Simulation summary

- Pd4Au5, film, in (001) orientation,, parent-cubic {100} orientation, thickness of about 12 Å, with replacement of the outermost gold by silver: HSE06 density of states within about 0.2 eV of the Fermi level 0.343 states/eV per atom
- tetragonal ordered CoGe0.2Si0.8 (101) surface in P4/m, No. 83, thickness t = 9.7 Å: r2SCAN density of states within about 0.2 eV of the Fermi level 0.656 states/eV per atom
- tetragonal Pd2Ni (001) surface in I4/mmm, No. 139, thickness t = 21.8 Å: HSE06 density of states within about 0.2 eV of the Fermi level 0.303 states/eV per atom, spin polarisation near the Fermi level -30.49 %, largest spin moment on one atom 1.351 μB
- MgYAu4Zn2, film, in (11-20) orientation,, thickness of about 9 Å, with substitution of the outermost Au by Ag: HISS density of states within about 0.2 eV of the Fermi level 0.387 states/eV per atom
- orthorhombic uranium monosilicide (USi) in Pnma, No. 62, (010) surface, thickness t = 3.5 Å: BEEF-vdW density of states within about 0.2 eV of the Fermi level 1.262 states/eV per atom, spin polarisation near the Fermi level 89.29 %, largest spin moment on one atom 2.987 μB
- MgHfAs2 in R-3m, (11-20) surface, 5.7 Å film: r²SCAN+D3(BJ) density of states within about 0.2 eV of the Fermi level 0.410 states/eV per atom
- monoclinic ThBrCl in P21/m, No. 11, ultrathin sheet, 1 layer thick: rVV10 density of states within about 0.2 eV of the Fermi level 0.498 states/eV per atom
- tetragonal Ti4Rh5Al in P4/mmm, No. 123: PBEsol density of states within about 0.2 eV of the Fermi level 0.933 states/eV per atom